{"compound": "rhombohedral Rb2CdSnCl6", "space_group": "R-3, rhombohedral", "system": "(10-10) slab, 4.4 Å film", "method": "r2SCAN+rVV10", "CBM depth below vacuum [eV]": 2.2}
{"compound": "rhombohedral In2ZrI6", "space_group": "R-3, rhombohedral", "system": "ultrathin sheet, 1 layer", "method": "r2SCAN+rVV10", "CBM depth below vacuum [eV]": 4.1}
{"compound": "monoclinic silver antimony sulfide", "space_group": "P2/c, monoclinic", "system": "(001) slab, 16.2 Å film", "method": "r2SCAN", "CBM depth below vacuum [eV]": 4.1}
{"compound": "monoclinic tritin tetroxide", "space_group": "P21/c, monoclinic", "system": "ultrathin sheet, 2 layers", "method": "rev-vdW-DF2", "CBM depth below vacuum [eV]": 3.1}
{"compound": "rhombohedral ZnHfN2", "space_group": "R-3m, rhombohedral", "system": "(11-20) slab, 13.2 Å film", "method": "HSE03", "CBM depth below vacuum [eV]": 2.5}
{"compound": "monoclinic Fr2Na3I5", "space_group": "C2/m, monoclinic", "system": "(010) slab, 7.4 Å film", "method": "PBEsol", "CBM depth below vacuum [eV]": 2.2}
{"compound": "monoclinic CdZn4Te5", "space_group": "Cm, monoclinic", "system": "(010) slab, 6.5 Å film", "method": "PBEsol", "CBM depth below vacuum [eV]": 3.7}
{"compound": "In4Se3S", "system": "Sb substituting for Se (site 3 of 3) in a sheet, 1 in 12", "method": "r2SCAN", "remark": "doubtful", "CBM depth below vacuum [eV]": 5.6}
{"compound": "BaMgAsF", "system": "slab model of the (100) surface, about 11 Å thick (on the ordered crystal's own axes)", "method": "HSE06", "CBM depth below vacuum [eV]": 2.2}
{"compound": "orthorhombic In2PAs", "space_group": "Pmc21, orthorhombic", "system": "(010) slab, 21.9 Å film", "method": "optB86b-vdW", "CBM depth below vacuum [eV]": 4.6}
{"compound": "monoclinic Ca2CuF8", "space_group": "C2/m, monoclinic", "system": "(100) slab, 4.4 Å film", "method": "r2SCAN", "CBM depth below vacuum [eV]": 6.2}
{"compound": "Ag2S3", "space_group": "Fdd2", "system": "(100) surface, 12.0 Å film", "method": "PBEsol", "CBM depth below vacuum [eV]": 4.5}
{"compound": "Hg2ZnTe3", "space_group": "I-4m2", "system": "(100) surface, 11.2 Å film", "method": "PBEsol", "CBM depth below vacuum [eV]": 4.2}
{"compound": "tetragonal Mg3Hg2Se5", "space_group": "I-4m2, tetragonal", "system": "(100) slab, 6.4 Å film", "method": "MS1", "CBM depth below vacuum [eV]": 4.0}
{"compound": "BaCdBiF", "system": "slab model of the (100) surface, about 9 Å thick (on the ordered crystal's own axes)", "method": "AM05", "CBM depth below vacuum [eV]": 1.9}
{"compound": "rhombohedral CaZnSbH", "space_group": "R3m, rhombohedral", "system": "(11-20) slab, 4.3 Å film", "method": "mBEEF", "CBM depth below vacuum [eV]": 2.8}
{"compound": "monoclinic PbCd2ZnSe4", "space_group": "Cm, monoclinic", "system": "(010) slab, 10.6 Å film", "method": "PBEsol", "CBM depth below vacuum [eV]": 4.0}
{"compound": "CaZnP", "space_group": "C2/m", "system": "(001) surface, 12.5 Å film", "method": "PBEsol+D3(BJ)", "CBM depth below vacuum [eV]": 2.2}
{"compound": "trigonal MgPb2SSe2", "space_group": "P3m1, trigonal", "system": "(11-20) slab, 8.2 Å film", "method": "sX-LDA", "CBM depth below vacuum [eV]": 3.5}
{"compound": "hexagonal CsVI3", "space_group": "P63/mmc, hexagonal", "system": "(10-10) slab, 13.8 Å film", "method": "PBEsol", "remark": "not the ground state", "CBM depth below vacuum [eV]": 2.6}
{"compound": "cadmium bromide", "system": "ultrathin sheet", "method": "r2SCAN", "CBM depth below vacuum [eV]": 3.7}
{"compound": "ZnInNO", "space_group": "Pmc21", "system": "(010) surface, 17.4 Å film", "method": "HSE06", "CBM depth below vacuum [eV]": 5.1}
{"compound": "cubic cesium potassium antimonide", "space_group": "Fm-3m, cubic", "system": "(110) slab, 6.0 Å film", "method": "PBEsol", "CBM depth below vacuum [eV]": 1.8, "expt.": "CsK2Sb (cubic, Fm-3m): electron affinity = 1.1 eV (p-type photocathode)"}
{"compound": "monoclinic Pb2Sn2SeTe3", "space_group": "C2/m, monoclinic", "system": "(100) slab, 14.5 Å film", "method": "r2SCAN", "CBM depth below vacuum [eV]": 4.1}